DFT results

Sr2MnCdO2Se2 (Cm) by HSE -> formation energy -1.90 eV per atom
Mg4BeCdTe6 (Cm) by PET-OMat-S (machine-learned potential) -> formation energy -0.71 eV per atom
Hf2Ti2C3 (I4/mmm) by SevenNet-0 (machine-learned potential) -> formation energy -0.77 eV per atom
P8SeS3 (Cm) by RPA@r²SCAN -> formation energy -0.06 eV per atom
MgPb4S5 (Immm) by r²SCAN -> formation energy -0.84 eV per atom
TiPtSi (P63mc) by rev-vdW-DF2 -> formation energy -0.92 eV per atom
LaGaTeSe (Pmc2_1) by LDA -> formation energy -1.28 eV per atom
TaMo4W (Amm2) by RPA@r²SCAN -> formation energy -0.09 eV per atom
ZnHg2SSe2 (Cmc2_1) by LDA (remark: doubtful: it includes the strain energy of another functional's geometry) -> formation energy -0.37 eV per atom
Ba2SrNSb (P4/mmm) by r²SCAN -> formation energy -1.04 eV per atom
K3ZnF6 (P-1) by GGA-PBEsol -> formation energy -2.39 eV per atom
Co2Ni2GePb (P4mm) by LDA (remark: doubtful: it includes the strain energy of another functional's geometry) -> formation energy 0.13 eV per atom
RbNaTl2BrCl3 (Pm) by r²SCAN -> formation energy -1.60 eV per atom
Cs2NaTaSe4 (I-42m) by optB88-vdW -> formation energy -1.18 eV per atom
Rb2MnI4 (I4/mmm) by MACE-MPA-0 (machine-learned potential) -> formation energy -1.19 eV per atom
HgZn3Se2Te2 (R3m) by HSE -> formation energy -0.58 eV per atom
CsHS (cesium hydrosulfide) (P2_1/m) by r²SCAN -> formation energy -0.94 eV per atom [expt.: CsHS (Pm-3m): formation enthalpy -263 kJ/mol (298 K)]
In3Sc2Au2Zn (P-4m2) by OFR2 (remark: doubtful: it includes the strain energy of another functional's geometry) -> formation energy -0.43 eV per atom
VZn3Ga3 (R-3m) by MS1 (remark: doubtful: it includes the strain energy of another functional's geometry) -> formation energy -0.14 eV per atom
Ag2MnSnS4 (I-42m) by N12 -> formation energy -0.06 eV per atom
BaFeAsO6 (P312) by r²SCAN (remark: not the ground state) -> formation energy -1.84 eV per atom
antiperovskite Cu3ZnN by mBEEF -> formation energy 0.32 eV per atom
KNaZn2Sb2 (P-3m1) by PET-OMat-S (machine-learned potential) -> formation energy -0.34 eV per atom
CaZnSi (C2/m) by r²SCAN+SOC -> formation energy -0.44 eV per atom
BaGaSb (P3m1) by r²SCAN -> formation energy -0.83 eV per atom
Zr2N (P4_2/mnm) by MS-PBEl -> formation energy -1.23 eV per atom
Mg2IrSi2 (P4/mbm) by mBEEF -> formation energy -0.44 eV per atom
C15b MgSnCu4 by HSE -> formation energy -0.15 eV per atom
MgHgS2 (Cm) by LDA -> formation energy -0.85 eV per atom
In6NP4As (P3m1) by GGA-PBEsol -> formation energy -0.07 eV per atom
Al5P4Sb (I-4) by PET-OMAD-S (machine-learned potential) -> formation energy -0.46 eV per atom
Ga2Al3N3P2 (R3m) by MS-B86bl -> formation energy -0.50 eV per atom